Calculated properties

glassy InGaZnO₄, O atom (bonded to 2 In, 1 Ga and 1 Zn; 2.37 Å from the defect) at an O vacancy holding one H (charge -1; as H on metal; the missing O was bonded to 1 In, 2 Ga and 1 Zn; nearest metals Ga at 2.0 Å, Zn at 2.0 Å, Ga at 2.2 Å, In at 2.4 Å and Zn at 3.3 Å) by r2SCAN meta-GGA (remark: such values missed their lab check; a learned potential made the glass; it may ionize in a larger cell; metals trap two of the electrons, and in HSE06 such forms are almost never as stable as charge +1) -> quadrupole coupling C_Q of ¹⁷O -4.93 MHz, field-gradient asymmetry η 0.42